Calculated properties

With HSE06, we obtain for Co2Ag3Cu3 (space group Amm2) (sheared by +4.5% between the [010] and [001] axes) a calculated band-gap energy of 0.0 eV.

With HSE06+D3(BJ), we obtain for HfZrTaSe6 (space group R3) a calculated band-gap energy of 0.0 eV.

With r2SCAN, we obtain for ZrCdAl2 (space group P4/mmm) a calculated band-gap energy of 0.0 eV.

Calculations on moganite (silicon(IV) oxide) with HSE06 yield a calculated band-gap energy of 7.8 eV. Experimentally, SiO2 (α-quartz, P3121) has a band gap of 8.9 eV.

Calculations on Mg3Ru2In2 (space group R-3m) with r2SCAN+rVV10 yield a calculated band-gap energy of 0.0 eV.

Calculations on C10H12N2 (space group P2_1/c) (0.5 GPa) with HSE06+D3(BJ) yield a calculated band-gap energy of 5.0 eV.

Calculations on NaAlSe2 (space group I-42d) with HSE06 yield a calculated band-gap energy of 3.6 eV.

Calculations on CoAuSn6 (space group R-3) with HISS yield a calculated band-gap energy of 0.0 eV.

Calculations on Ti4Ir2Si3Ge (space group Cm) with HSE12+SOC yield a calculated band-gap energy of 0.0 eV.

With GW (G₀W₀@r2SCAN), we obtain for Mg2Be3SSe4 (space group R3m) a calculated band-gap energy of 3.9 eV.

Calculations on CrPt5 (space group Pm) (keeping the CrAu5 lattice) with HSE06 yield a calculated band-gap energy of 0.0 eV.

Calculations on Ta6WMo (space group Pmmm) with r2SCAN yield a calculated band-gap energy of 0.0 eV.